Simulation summary

[LDA] perovskite (BaZrO3)_8 cell with In occupying 1 and Nb occupying 1 of the Zr positions, lowest-energy configuration located, stress-free, space-group symmetry P-1, a_pc ≤ b_pc ≤ c_pc, clamped single domain at 0 K (remark: not checked against measurements; its symmetry isn't settled): permittivity between fields of ±1 MV/cm (along a) = 58.9, polarization induced by 1 MV/cm (along a) = 5.13 μC/cm², energy density stored at 1 MV/cm (along a) = 2.53 J/cm³
[r2SCAN] Co diffusion along the Σ5(310)[001] STGB in fcc Ir (remark: this method missed its lab check): activation energy including any defect formation (along [001]) = 2.06 eV, activation energy including any defect formation (along [1-30]) = 2.36 eV, activation energy in the easiest direction minus the bulk's = -2.01 eV, activation energy in the easiest direction minus the bulk's, plus the segregation energy = -2.12 eV
[transition-state theory with Eckart tunneling on ωB97M-V//ωB97X-D3(BJ)] ligand redistribution RhH(CO)4(g) + Ga(CH3)3(g) → Rh(CH3)(CO)4(g) + GaH(CH3)2(g) (remark: not checked against measurements; a far lower saddle may exist): log10 of the rate constant in cm³ molecule⁻¹ s⁻¹ (100 °C, high-pressure limit) = -39.7, log10 of the rate constant in cm³ molecule⁻¹ s⁻¹ (200 °C, high-pressure limit) = -34.5, log10 of the rate constant in cm³ molecule⁻¹ s⁻¹ (300 °C, high-pressure limit) = -31.0, log10 of the rate constant in cm³ molecule⁻¹ s⁻¹ (400 °C, high-pressure limit) = -28.6
[transition-state theory on rev-vdW-DF2//r2SCAN+rVV10] bare monoclinic ZrO2(-111), ligand transfer O* + COF2 → O-COF* + F*, which hands F to a top Zr atom (originally bonded to 6 O), 1.33 nm² cell (remark: not checked against measurements; a higher saddle may lie on the way; a lower path may exist; the ligand ends on another atom; the saddle covers only a later part of the step): log10 of the rate constant of crossing the barrier in s⁻¹ (from the adsorbed state, 150 °C) = 10.6, log10 of the rate constant of crossing the barrier in s⁻¹ (from the adsorbed state, 250 °C) = 10.9, log10 of the rate constant of crossing the barrier in s⁻¹ (from the adsorbed state, 350 °C) = 11.1
[r2SCAN] amorphous In-Ga oxide (In:Ga = 1:1), O atom (bonded to 2 In and 2 Ga; 2.11 Å from the defect) at an O vacancy (charge +2; the missing O was bonded to 3 In and 1 Ga; nearest metals In at 2.0 Å, In at 2.1 Å, Ga at 2.3 Å, In at 2.5 Å and Ga at 3.3 Å) (remark: not checked against measurements; a learned potential made the glass; without the cell's charged background, about 0.2 eV higher per unit of positive charge; with the core hole its sign may differ): initial-state O 1s binding-energy shift (relative to its element's mean in the defect-free film) = 0.64 eV, initial-state O 1s binding-energy shift (relative to the same atom without the defect) = 0.69 eV
[PBEsol + Landauer transport] Mg solute at the Σ9 (221)[1-10] STGB in fcc Rh, substitutional at Rh site, 4.62 solute atoms/nm² (remark: the same calculation in r2SCAN missed its lab check on pure metals' clean boundaries; may not be converged): specific resistance added to the clean boundary's = 0.268 fΩ m², specific resistance = 0.675 fΩ m², mean electron reflection probability = 60.2 %, Landauer conductance per area = 0.8922 ×10¹⁵ S/m²
[DD-PBE0 on HSE06 geometries] diamond cubic Si in Fd-3m, Bi on Si's site next to Zn on Si's site, charge 0, spin 1/2, about Cs symmetry (remark: probably depends on the cell's size): net spin on all the Bi atoms = 0.01 electrons, net spin on all the Si atoms = 0.90 electrons, net spin on all the Zn atoms = 0.10 electrons
[RPBE] pentatitanium trisilicide (Ti5Si3) in P63/mcm, Mn5Si3-type phase, stretched in the [10-10] direction under uniaxial stress conditions: true tensile stress (at 1% tensile strain) = 2.19 GPa, true tensile stress (at 2.5% tensile strain) = 5.34 GPa, true tensile stress (at 5% tensile strain) = 10.1 GPa, true tensile stress (at 7.5% tensile strain) = 14.3 GPa, true tensile stress (at 10% tensile strain) = 17.9 GPa, true tensile stress (at 12.5% tensile strain) = 20.8 GPa
[PBE0-D3(BJ)/SMD//B3LYP-D4] the aqueous cleavage of the Si-Si bond of SiH2F-SiH3 (a cluster model of silicon) by water (helped by NH3), 3 further explicit waters, etchant at 1 mol/L, associative path (remark: this method missed its lab check; the change with temperature is unreliable): log10 of the Eyring rate per bond in s⁻¹ (80 °C, 1 mol/L of etchant) = 5.4
[LAK on r2SCAN geometries] amorphous Ga-Zn oxide (Ga:Zn = 1:1), O atom (bonded to 3 Ga and 1 Zn; 3.32 Å from the defect) at an O vacancy (charge +2; the missing O was bonded to 2 Ga and 1 Zn; nearest metals Zn at 1.8 Å, Ga at 2.0 Å, Ga at 2.4 Å, Ga at 3.0 Å and Zn at 3.2 Å) (remark: such values missed their lab check; a learned potential made the glass): quadrupole coupling C_Q of ¹⁷O = 2.68 MHz
[r2SCAN+rVV10] amorphous-phase Hf2Si2O5N2, reaction Si-N + HCl → Si-Cl + H-N of one molecule with one Si-N bond, at one 1.78 Å bond picked for a low product and as typical, with the attacked Si bonded to 3 O and 1 N, and the leaving N to 3 Si at angles of 116° and 120° to the bond (remark: a learned potential made the glass): theoretical gap of the cell at Γ (before the molecule comes) = 3.23 eV
[PBEsol on HSE06 geometries] monoclinic hafnium(IV) oxide in P21/c, Vac_O–Nb_Hf, charge 0, spin 1/2, on the O site with 4 Hf at a mean 2.20 Å, about C1 symmetry, nucleus: Hf with 7 O at 2.04 to 2.24 Å, 3.4 Å from the atom with the most spin: net spin on the atom (in its Voronoi cell) = 0.008 electrons